DFT results

Compound & Symmetry & Functional & Result \\
\hline
hexagonal Ac$_2$Rh$_2$I (actinium rhodium iodide) & No. 187 & r²SCAN+rVV10 & ρλ product along the least favorable axis 363 ×10⁻¹⁶ Ω m² \\
triclinic NbV$_2$Mo$_6$ intermetallic & No. 2 & r²SCAN & ρλ product along the least favorable axis 9.58 ×10⁻¹⁶ Ω m² \\
orthorhombic B1 Ge1 Ta3 & No. 63 & r²SCAN & ρλ product along the least favorable axis 30.0 ×10⁻¹⁶ Ω m² \\
orthorhombic Mg$_3$Ru intermetallic & No. 59 & r²SCAN & ρλ product along the least favorable axis 30.3 ×10⁻¹⁶ Ω m² \\
rhombohedral S1 Sb1 Zr2 & No. 160 & r²SCAN & ρλ product along the least favorable axis 13.5 ×10⁻¹⁶ Ω m² \\
rhombohedral YAu$_3$Zn$_3$ intermetallic & No. 148 & r²SCAN & ρλ product along the least favorable axis 26.1 ×10⁻¹⁶ Ω m² \\
monoclinic Sm$_2$Cr$_2$C$_3$ (samarium chromium carbide) & No. 12 & r²SCAN & ρλ product along the least favorable axis 56.0 ×10⁻¹⁶ Ω m² \\
tetragonal Mg$_6$CuZn intermetallic & No. 139 & r²SCAN & ρλ product along the least favorable axis 10.0 ×10⁻¹⁶ Ω m² \\
orthorhombic K$_3$Ga$_2$Sb$_2$ (potassium gallium antimonide) & No. 71 & r²SCAN+rVV10 & ρλ product along the least favorable axis 875 ×10⁻¹⁶ Ω m² \\
hexagonal LaGdZn$_6$Si$_3$ (lanthanum gadolinium zinc silicide) & No. 174 & r²SCAN & ρλ product along the least favorable axis 90.8 ×10⁻¹⁶ Ω m² \\
Ca2Cu15Ag2 & R-3m & r²SCAN & ρλ product along the least favorable axis 13.9 ×10⁻¹⁶ Ω m² \\
orthorhombic Sc$_2$RhIrGa$_4$ intermetallic & No. 38 & r²SCAN & ρλ product along the least favorable axis 14.2 ×10⁻¹⁶ Ω m² \\
monoclinic Bi$_3$Se$_4$ (bismuth selenide) & No. 12 & r²SCAN+rVV10 & ρλ product along the least favorable axis 113 ×10⁻¹⁶ Ω m² \\
hexagonal ZrPd$_6$Si$_4$ (zirconium palladium silicide) & No. 187 & r²SCAN & ρλ product along the least favorable axis 29.1 ×10⁻¹⁶ Ω m² \\
tetragonal YPt$_5$Sb (yttrium platinum antimonide) & No. 123 & r²SCAN & ρλ product along the least favorable axis 51.9 ×10⁻¹⁶ Ω m² \\
rhombohedral Sr$_3$Pd$_2$Ag$_7$ intermetallic & No. 166 & r²SCAN & ρλ product along the least favorable axis 17.1 ×10⁻¹⁶ Ω m² \\
Ba2PdCu3 & Fmmm & r²SCAN & ρλ product along the least favorable axis 33.9 ×10⁻¹⁶ Ω m² \\
orthorhombic SrLaMg$_6$ intermetallic & No. 38 & r²SCAN & ρλ product along the least favorable axis 19.4 ×10⁻¹⁶ Ω m² \\
rhombohedral CaNi$_{12}$P$_6$ (calcium nickel phosphide) & No. 166 & r²SCAN & ρλ product along the least favorable axis 23.0 ×10⁻¹⁶ Ω m² \\
tetragonal Cu2 O4 Sb2 Se2 Y1 & No. 139 & r²SCAN+rVV10 & ρλ product along the least favorable axis 445 ×10⁻¹⁶ Ω m² \\
hexagonal Y$_3$Cu$_2$Ag$_3$ intermetallic & No. 189 & r²SCAN & ρλ product along the least favorable axis 24.7 ×10⁻¹⁶ Ω m² \\
orthorhombic Ca$_3$LaGa$_2$ intermetallic & No. 26 & r²SCAN & ρλ product along the least favorable axis 41.8 ×10⁻¹⁶ Ω m² \\
orthorhombic Sr$_4$CuAg$_3$ intermetallic & No. 25 & r²SCAN & ρλ product along the least favorable axis 28.2 ×10⁻¹⁶ Ω m² \\
MnNi5As & P4/mmm & r²SCAN & ρλ product along the least favorable axis 13.0 ×10⁻¹⁶ Ω m²; transport spin polarisation 55 % \\